CuC₂O₂N₂H₁₀Cl₂ [P1̄] by r2SCAN+rVV10 and HSE06 => strongest infrared line 3382 cm-1, strongest infrared line's intensity 628 km/mol, total infrared intensity 2536 km/mol, highest polar longitudinal frequency 3392 cm-1
SrCu2GeS4 [P3221] by r2SCAN meta-GGA => strongest infrared line 401 cm-1, strongest infrared line's intensity 276 km/mol, total infrared intensity 1741 km/mol, highest polar longitudinal frequency 413 cm-1
BaSr2O3 [Immm] by r2SCAN meta-GGA => strongest infrared line 181 cm-1, strongest infrared line's intensity 930 km/mol, total infrared intensity 4046 km/mol, highest polar longitudinal frequency 455 cm-1
K₂V₃O₈ fresnoite by r2SCAN+U and HSE06 => strongest infrared line 819 cm-1, strongest infrared line's intensity 3468 km/mol, total infrared intensity 10046 km/mol, highest polar longitudinal frequency 1050 cm-1